LAK with a full core hole on r²SCAN geometries run on amorphous InGaZnO4, O atom (of a hydroxyl; neighbours Ga at 1.90 Å (which has 4 O), In at 2.17 Å (5 O); H at 0.981 Å; 0.98 Å from the defect) at interstitial H (charge +1; as a hydroxyl; nearest metals Ga at 2.5 Å, Ga at 2.6 Å, In at 2.6 Å, Ga at 2.9 Å and Zn at 3.1 Å), 1 eV broadening, energy scale calibrated to ZnO's measured peak (remark: not checked against measurements; a learned potential made the glass) finished: O K-edge peak absorption cross section (single peak) = 1.30 Mb
ωB97M-V//r²SCAN+rVV10 run on amorphous SiO₂ with 4.1 OH per 100 Å² of surface, reaction OH* + Si(OH)(OtBu)3 → C12H27O4Si* + H2O (Si(OH)(OtBu)3 = tris(tert-butoxy)(hydroxy)silane), 1.45 nm² cell (remark: not checked against measurements; one patch of a glass that a learned potential made; the slab has a lower form) finished: reaction energy from the separated reactants to the adsorbed products = -1.63 eV, overall reaction energy, separated reactants to separated products = -0.93 eV, E(separated products) − E(separated reactants), with the surface annealed = -1.02 eV, energy cost of desorbing the volatile by-product = 0.70 eV
GGA-PBEsol run on hydroxylated m-HfO₂(1̄11) surface (OH coverage: 2.3 nm⁻² terminal, 2.3 nm⁻² bridging), band of the antisymmetric C-H stretch of CH3 bonded to Si (6 modes per cell) at the reacting site after the step O-H* + SiMe3Cl → O-SiMe3* + HCl, 1.3 nm² cell (remark: not checked against measurements; the product may have lower forms) finished: IR intensity per cell with the field normal to the surface = 10 km/mol
rev-vdW-DF2 run on Ru(C6H6)(chd) adsorbed on Ru(0001) precovered with 7.5 O per nm², 1.59 nm² cell, chd: 1,3-cyclohexadiene (remark: this method missed its lab check on clean surfaces) finished: Ead (negative = bound) = -1.42 eV, ΔE_ads relative to the clean surface (positive = weaker adsorption) = 0.34 eV
HSE06 on r²SCAN geometries run on Si (Fd3̄m), interstitial Al at the Frank partial of vacancy type, Burgers vector 1/3⟨111⟩, line along ⟨110⟩, fault plane (111), core structure: 5/7 ring, with every atom fourfold, one defect per 15.4 Å of line (remark: the same calculation in r2SCAN missed its lab check) finished: defect–dislocation interaction energy, attraction counted as positive, Fermi energy 0.17 eV above the valence band edge = 1.43 eV, defect–dislocation interaction energy, attraction counted as positive, Fermi energy 0.92 eV above the valence band edge = 2.16 eV
transition-state theory on r²SCAN+rVV10 run on clean (110) facet of Mo, trimethylaluminium adsorbed, 1.12 nm² cell (remark: a lower, reacted state exists) finished: Arrhenius parameter Ea of molecular desorption at 250 °C = 2.14 eV, log10 of the pre-exponential for desorption of the adsorbed molecule without reaction, in s⁻¹, at 250 °C = 19.6, common logarithm of k_des in s⁻¹ for the molecularly adsorbed species leaving intact at 150 °C = -5.9, common logarithm of k_des in s⁻¹ for the molecularly adsorbed species leaving intact at 250 °C = -1.0, common logarithm of k_des in s⁻¹ for the molecularly adsorbed species leaving intact at 350 °C = 2.3, common logarithm of k_des in s⁻¹ for the molecularly adsorbed species leaving intact at 450 °C = 4.6
scalar-relativistic MP2 run on neon–indium neutral-atom pair in isolation, lowest electronic state found, classical scattering by the repulsive part of the potential, by centre-of-mass energy (remark: not checked against measurements) finished: momentum transfer cross-section σmt at a collision energy of 100 eV = 3.46 Å², momentum transfer cross-section σmt at a collision energy of 300 eV = 2.03 Å², momentum transfer cross-section σmt at a collision energy of 1000 eV = 0.994 Å², momentum transfer cross-section σmt at a collision energy of 3000 eV = 0.466 Å²
rev-vdW-DF2//r²SCAN+rVV10 run on clean (111) facet of Cu, inhibitor layer of aniline (bound by aniline → C6H6N* + ½ H2), 1.48 nm² cell (remark: r2SCAN+rVV10 missed its lab check on layers' densities and losses; the full layer is unfavourable at 200 °C and 100 Pa) finished: saturation density of molecules, until sites are exhausted or further molecules bind over 0.5 eV more weakly than the first = 5.4 molecules per nm²